One impact of a neutral 25 eV Ar atom on Si(100)-(2×1), with one Cl on each dimer atom, after 3.4 exchanges per nm² of Cl for F (incident along the normal, on a line that passes 1.55 Å from F 1.5 Å above the top and 1.89 Å from Si at the top, slab at 0 K, depths below the host's highest atom, negative above it) was studied in r2SCAN molecular dynamics (remark: one trajectory, not a mean), where its rise in potential energy 1.2 fs into the simulation equals -0.02 eV, its rise in potential energy 7.1 fs into the simulation equals 0.05 eV, its rise in potential energy 13 fs into the simulation equals 0.60 eV, its rise in potential energy 19 fs into the simulation equals 2.51 eV, its rise in potential energy 25.2 fs into the simulation equals 3.75 eV and its rise in potential energy 31.8 fs into the simulation equals 2.36 eV. Within r2SCAN+rVV10//rev-vdW-DF2, the reaction Al(CH3)3* → Al(CH3)2* + CH3* on Al/Rh-terminated RhAl(110) precovered with 5.9 Cl per nm² (surface cell area 1.01 nm²) (remark: the same calculation in rev-vdW-DF2 missed its lab check on clean surfaces' barriers; the layer rearranges into a higher form than its reference, and a lower one may exist) is found to have an activation energy from the adsorbed reactant of 0.40 eV, a transition-state energy relative to the separately adsorbed products of 0.76 eV and a transition-state energy relative to the gas-phase reactant of -0.77 eV. Dissolved Sb in W2C (P-31m) (rich limits set by the pure elements or spontaneous vacancies, ignoring other compounds) was studied in optB86b-vdW on r2SCAN geometries (remark: the same calculation in r2SCAN missed its lab check; this route is in doubt), where its activation energy for W-vacancy-mediated diffusion at equilibrium under W-rich conditions, referenced to the most stable site equals 3.62 eV and its Q (V_W mechanism, equilibrium, C-rich, from the most stable site) equals 3.54 eV. Within r2SCAN, F-decorated (21-31) twin boundary in hcp Ru (solute at its minimum-energy site, area per solute 0.93 nm²) is found to have a r_min(F–Ru) measured from the solute of 2.09 Å, a Q_Bader(F solute) of -0.71 e and a Voronoi cell volume of the F solute of 14.2 Å^3. An O atom (bonded to 2 In and 2 Ga; 2.86 Å from the defect) at an O vacancy holding two H (charge 0; as two H on metals; the missing O was bonded to 1 In and 2 Ga; nearest metals Ga at 1.8 Å, In at 2.2 Å, Ga at 2.4 Å, Ga at 3.4 Å and Ga at 3.8 Å) in amorphous In-Ga-Zn oxide (In:Ga:Zn = 2:3:1) was studied in LAK on r2SCAN geometries (remark: such values missed their lab check; a learned potential made the glass), where its nuclear quadrupole coupling constant C_Q of ¹⁷O equals -3.40 MHz. A Si atom (in Cl5Si2; bonded to 3 Cl and Si) of reacted Si2Cl6 (split into Cl5Si2 (on Ge) and Cl (on Si)) on bare Si0.5Ge0.5(100) slab with surface dimers buckled in a p(2 × 2) pattern (adsorbed at an areal density of 0.82/nm²) was studied in HSE06 ΔSCF on r2SCAN+rVV10 geometries (remark: not checked against measurements; one random arrangement of the alloy; other products may be lower), where its Si 2p3/2 BE shift (reference: Si attached to Si and 3 Cl in Si2Cl6 vapor) equals -1.40 eV. C on O's site next to a vacancy of O in α-quartz SiO2 (P3221) (net spin 1 μB at charge +3 and 0 μB at charge +2, in a metastable form at charge +2) was studied in HISS (remark: one charge is never the lowest (negative U); a lower electronic state was found; the pair isn't bound at some charges; an unsure charge correction; one vibration describes it poorly; such barriers missed their lab check, and real ones can be far lower), where its Marcus activation energy for electron capture by the defect in charge state +3 equals 1.36 eV, its classical activation energy for hole capture at charge +2, from the CC diagram equals 0.10 eV and its nonradiative hole capture barrier in the Marcus approximation, charge state +2 before capture equals 0.04 eV. Within r2SCAN, polar orthorhombic (Pca21) Hf0.5Zr0.5O2 with Y on 6.25% of the cation sites and P on 6.25% of the cation sites (stress-free, one quasi-random Hf14Zr14Y2P2O64 cell, single domain, axis 1 the long one and 3 along the polarization as counted from fluorite) (remark: not checked against measurements) is found to have a stiffness tensor element c44 of 77 GPa, a stiffness tensor element c55 of 61 GPa and a stiffness tensor element c66 of 94 GPa. Within HSE06 on r2SCAN geometries, an In atom (bonded to 5 O; to 6 O without the defect; 1.86 Å from the defect) at an O vacancy with one H 3.4 Å away (charge -1; as H on metal; the missing O was bonded to 3 In and 1 Zn; the metals nearest to the vacant site are Zn at 1.6 Å, In at 1.9 Å, In at 1.9 Å, In at 2.8 Å and In at 3.4 Å) in a-InZnO (In:Zn = 1:1) (remark: such values missed their lab check, which had only other elements; a learned potential made the glass; it may ionize in a larger cell; metals trap two of the electrons, and in HSE06 such forms are almost never as stable as charge +1) is found to have a C_Q(¹¹⁵In) of -168 MHz. Within r2SCAN ΔSCF, a Ga atom (neighbours O at 1.85, 1.86 and 1.91 Å; H at 1.55 Å; nearest metal Zn at 2.96 Å; 1.55 Å from the defect) at an O vacancy holding two H (charge 0; as one H on metal and a hydroxyl; the missing O was bonded to 2 In and 1 Ga; nearest metals Ga at 1.9 Å, In at 2.3 Å, In at 2.5 Å, Zn at 3.2 Å and Zn at 3.8 Å) in a-InGaZnO (In:Ga:Zn = 5:1:6) (remark: not checked against measurements; a learned potential made the glass; it may ionize in a larger cell) is found to have an E_B(Ga 2p) − ⟨E_B(Ga 2p, defect-free film)⟩ of 0.17 eV. Nitrogen on the oxygen site paired with scandium on the hafnium site in polar orthorhombic HfO2 (Pca21, #29) (C1-symmetric defect at the 3-fold O site, q = +2) was studied in HSE06 at r2SCAN's lattice, where its average distance between the defect N atom and 2 neighboring O atoms equals 1.443 Å. Within LC-ωPBE, an In dangling bond (backed by two As and one O) near the interface of HfO2 on In-terminated InAs(001) (0.3 Å into the InAs from interface 1, the upper cation-terminated (001) face of InAs against HfO2, total charge 0, reaction: among the atoms of In• + HF, a step that breaks As-In and F-H and forms As-H) (remark: one path at one site in one model; not checked against measurements) is found to have an E_FS relative to neutral DB + HF(g) of -0.69 eV.